DFT results

At the PBE level, Fe_Ni in C16 NiZr2 (I4/mcm) (1/8 substitution) shows a substitution energy of 0.6 eV. According to PBE, Bi_Ge (site 3 of 3) in ordered Ge1.5Si1.5N4 (Cc) (1/6 substitution) has a substitution energy of 4.6 eV. According to PBE, As_Te (site 3 of 5) in ordered W0.5Mo0.5Se0.75Te1.25 (Pm) (1/10 substitution) (remark: doubtful: it includes the strain energy of another functional's geometry) has a substitution energy of 0.5 eV. According to PET-OMat-S (machine-learned potential), Cd substituting for In (next to 3 As and 1 P) in InGaPAs (P3m1) (1 in 8) has a substitution energy of 0.5 eV. At the MACE-MPA-0 (machine-learned potential) level, Ga_Sb in half-Heusler CoNbSb (1/8 substitution) shows a substitution energy of -0.3 eV. According to SevenNet-0 (machine-learned potential), Ge substituting for As in Hg2AsI (R3m) (1 in 7) has a substitution energy of 0.4 eV. At the LDA level, Sn_Ge in ordered Si0.5Ge0.5 (Iba2) (1/16 substitution) (remark: doubtful: it includes the strain energy of another functional's geometry) shows a substitution energy of 0.3 eV. According to PBEsol, Bi substituting for Ge (site 3 of 4) in SnSi3Ge4 (P3m1) (1 in 16) has a substitution energy of 1.2 eV. According to PET-OMat-S (machine-learned potential), Ga substituting for Si (site 1 of 5) in GeSi5C5Sn (P3m1) (1 in 15) has a substitution energy of 0.5 eV. At the PBE level, Mo_Ta in NbTaC (P3m1) (1/9 substitution) shows a substitution energy of 0.7 eV. According to SevenNet-0 (machine-learned potential), Si substituting for Ga in InGaAlBSb4 (Cm) (1 in 4) has a substitution energy of 0.8 eV. At the r²SCAN level, Pd_Co in Al4AgCo (R-3m) (1/4 substitution) shows a substitution energy of -1.2 eV. At the PBEsol level, Co_Ru (8-fold site) in Ru2Hf3 (P-3) (1/12 substitution) (remark: doubtful: it includes the strain energy of another functional's geometry) shows a substitution energy of -0.4 eV. At the AM05 level, Cd substituting for Al in Al (Fm-3m) (1 in 27) (remark: doubtful) shows a substitution energy of 0.5 eV. At the LDA level, Cd_Ga in GaTi2As3 (P-6m2) (1/4 substitution) shows a substitution energy of -0.3 eV. According to PBE+D3, Al substituting for Si (site 1 of 4) in SnSi4C5 (P3m1) (1 in 16) (remark: doubtful: it includes the strain energy of another functional's geometry) has a substitution energy of 1.0 eV. According to MACE-MPA-0 (machine-learned potential), Ge_As (site 2 of 6) in Al5GaAs6 (Cm) (1/18 substitution) has a substitution energy of 1.4 eV. At the PET-OMat-S (machine-learned potential) level, Zn_In in ordered In0.5Al0.5Sb (Pmm2) (1/8 substitution) (remark: doubtful: it relaxed to a cell whose proportions differ from the given one's by over 8%) shows a substitution energy of 0.1 eV. At the PBEsol level, Sn_In (site 5 of 5) in AlIn5P4As2 (Cm) (1/15 substitution) (remark: doubtful: it includes the strain energy of another functional's geometry) shows a substitution energy of 0.9 eV. At the LDA level, As_Ge in ordered Sn0.25Si0.25Ge0.5 (I-42d) (1/16 substitution) (remark: doubtful) shows a substitution energy of 0.4 eV. According to PET-OMat-S (machine-learned potential), Sn_As in BeLiAs (P4/nmm) (1/8 substitution) has a substitution energy of 1.9 eV. According to PBE+D3(BJ), As_S in ordered GaSe0.75S0.25 (P3m1) (1/4 substitution) has a substitution energy of 1.6 eV. At the PBEsol level, Ga_Sn in SnCrCuS4 (Imma) (1/4 substitution) shows a substitution energy of 0.0 eV. According to MS2, Bi_S (site 1 of 2) in mercury sulfide (HgS) (P6_3mc) (+0.75% biaxial strain in the (0001) plane, 1/16 doping) (remark: doubtful: it includes the strain energy of another functional's geometry) has a substitution energy of 1.5 eV.